Computed values

crystal; symmetry; theory; remark; result
tetragonal Y2Rh2Au; #127; r²SCAN; -; "reflectance at a wavelength of 450 nm 56 %; reflectance at a wavelength of 550 nm 57 %; reflectance at a wavelength of 633 nm 59 %; reflectance at a wavelength of 650 nm 59 %"
orthorhombic Ba4(CN2)N2; #62; r²SCAN; -; V/N 22.0 Å³/atom
monoclinic NaGeWO5; #15; HSE; -; maximum absolute local magnetic moment on W (atomic-sphere integration) 0.43 μ_B
tetragonal Ca6MoO8; #139; r²SCAN+U; -; "dE_g/dP -9.3 meV/GPa; computed V(dE_g/dV) 1.03 eV; computed volume deformation potential of the minimum direct band gap 0.94 eV; logarithmic volume derivative of the magnetic moment 0.06; bulk modulus 111 GPa"
SrWO4; P4/nbm; r²SCAN; -; "ab-plane effective electron mass 1.6 m_0; electron effective mass m_e* along the c direction 1.3 m_0"
tetragonal PtAg3Zn4; #123; r²SCAN; -; "shear modulus G 33.5 GPa; Young's modulus of elasticity 91.9 GPa; Poisson's ratio (μ) 0.37; crystallographic density D_x 10.7 g/cm^3; bulk modulus 119 GPa; universal elastic anisotropy (A_U) 4.1"
rhombohedral Cu4Al3; #148; r²SCAN; metallic, and in good metals electrons carry most of the heat; "bulk-to-shear modulus ratio 2.72; longitudinal sound velocity 5.79 km/s; v_t 2.88 km/s; mean sound speed 3.23 km/s; Debye temperature 413 K; κ_ph,min 1.2 W/(m K)"
monoclinic AgSeF5; #9; r²SCAN; -; "bulk-to-shear modulus ratio 2.67; longitudinal sound velocity 2.35 km/s; v_t 1.18 km/s; mean sound speed 1.32 km/s; Debye temperature 161 K; κ_ph,min 0.44 W/(m K)"
Lu2Co(SO4)2(TeO3)2; P-1; r²SCAN+U; -; "dE_g/dP -25.4 meV/GPa; computed V(dE_g/dV) 0.98 eV; computed volume deformation potential of the minimum direct band gap 1.25 eV; logarithmic volume derivative of the magnetic moment -0.03; bulk modulus 38.5 GPa"
tetragonal Ca6MgAl; #139; r²SCAN; -; "absorption cross section per unit volume of a small sphere in water from 400 to 700 nm 48 μm²/μm³; absorption cross section per unit volume of a small sphere in water from 700 to 1350 nm 5.4 μm²/μm³"
orthorhombic MgPt2In2; #59; r²SCAN; -; "imaginary dielectric function ε_2 (interband only) at 0.5 eV 71; imaginary dielectric function ε_2 (interband only) at 0.75 eV 44; imaginary dielectric function ε_2 (interband only) at 1 eV 25; imaginary dielectric function ε_2 (interband only) at 1.25 eV 14; imaginary dielectric function ε_2 (interband only) at 1.5 eV 11; imaginary dielectric function ε_2 (interband only) at 2 eV 8.4"
monoclinic Li3MnRhO6; #5; r²SCAN+U shifted to the HSE06 gap; -; "refractive index at 589 nm for light polarized along b 1.56; refractive index at 589 nm in a direction 37° from the a axis 1.88; index of refraction at 589 nm for light polarized 21° from the c-axis 2.14"